Within optB88-vdW, InGaAlAs3 (P3m1) is found to have a VRH shear modulus G of 32.62 GPa, a Young's modulus (Voigt–Reuss–Hill average) of 82.08 GPa, an elastic stiffness c11 of 103.6 GPa, an elastic stiffness c12 of 35.56 GPa, an elastic stiffness c13 of 27.80 GPa and an elastic stiffness c33 of 119.9 GPa.
Within MACE-MPA-0 (machine-learned potential), AlCCrMo (P63mc, #186) is found to have a bulk modulus B of 182 GPa.
Within GGA-PBEsol, Al2PAs (P3m1) is found to have a lowest zone-centre optic mode frequency (negative when imaginary) of 59.73 1/cm.
Within SevenNet-l3i5 (machine-learned potential), ordered Mg0.8Cd0.2O (I4/mmm, #139) is found to have a bulk modulus B of 151 GPa.